- CsRbBa₂I₆ in Pmn2₁: vdW-DF-C09 (remark: doubtful: it includes the strain energy of another functional's geometry) energy of mixing from CsBaI3 and RbBaI3 in the Pnma structure 0.530 meV/atom